First-principles data

Task: estimate the PET-OMat-S (machine-learned potential) result for a nanosheet of HfSnSSe<sub>3</sub> (biaxial in-plane strain ε = +3%).
Answer: energy relative to the unstrained structure 12.82 meV/atom and mean in-plane 2D stress (positive = tensile) 1.488 N/m

Task: estimate the GGA-PBE result for LaLuO<sub>3</sub> (lanthanum lutetium oxide) (P3m1, trigonal) (+0.8% strain applied along the [0001] axis).
Answer: energy relative to the unstrained structure 0.253 meV/atom and uniaxial stress σ (positive in tension) 0.852 GPa